DFT results

compound	symmetry	system	method	remark	calculated band gap [eV]	measured
Pb2Sn2HgS5	Cm	+1.5% biaxial strain in the (010) plane	r2SCAN+rVV10	-	0.70	-
SrMg2Al2	I4/mmm	-	hybrid DFT (HSE06)	-	0.00	-
Ba3GeSn2O9	P-3m1	on the lattice of Ba3PbSn2O9	HSE03	doubtful	0.70	-
Cu2GaScS4	I-42m	-	DFT (LDA)	-	1.02	-
NaRbK2OI2	I4mm	-	hybrid DFT (HSE06)	-	2.48	-
Cs2NaRhF6	Fm-3m	+4.5% biaxial strain in the (001) plane, other dimensions held	hybrid DFT (HSE06)	-	4.32	-
NiAs-type MgTe	-	-	QSGW	-	1.95	MgTe (phase not stated): band gap = 3.5 eV (approximate value)
BeHg2Zn2Se5	I-4m2	+2.4% uniaxial strain along [100], other dimensions held	hybrid DFT (HSE06)	-	1.22	-
In6NP2As3	P3m1	-	hybrid DFT (HSE06)	-	0.00	-
YNiSb	P63/mmc	on the lattice of YNiAs	DFT (r2SCAN)	-	0.00	-
Rb2LiIrI5Br	Cm	-	hybrid DFT (HSE06)	-	2.66	-
AgHg2GaTe4	I-42m	-	hybrid DFT (HSE06)	-	0.56	-
Pt5Au	Cmmm	-	r2SCAN+SOC	-	0.00	-
Y6C3Se2S	C2/m	+1% biaxial strain in the (001) plane	DFT-PBEsol	-	0.00	-
Ti3Sn	Pm-3m	+0.5% uniaxial strain along [111]	hybrid DFT (HSE06)	-	0.00	-
ScInW2O8	P-3m1	-	DD-r2SCANH	doubtful: the result may owe much to the strain of another method's geometry	5.95	-
Ta3W5	Pmm2	-	N12	-	0.00	-
NaLiAgBi	F-43m	-	hybrid DFT (HSE06)	-	0.00	-
BeZnGe2N4	I-4	at 4.5 GPa	hybrid DFT (HSE06)	-	3.97	-
Zn2SnSiSbAs3	P1	-	hybrid DFT (HSE06)	-	1.02	-
TiAu4	I4/m	-0.75% uniaxial strain along [100]	r2SCAN-L	-	0.00	-
TiNbCu2	P4/mmm	-	hybrid DFT (HSE06)	-	0.00	-
B4As3P	P-43m	-	hybrid DFT (HSE06)	-	1.87	-
TiTeHI	R3m	-	PBE0	-	2.24	-